Simulation summary

Compound & Symmetry & Functional & net spin moment [μB per atom] \\
\hline
Cr2TiO8 & No. 12 & r2SCAN+rVV10 & 0.00 \\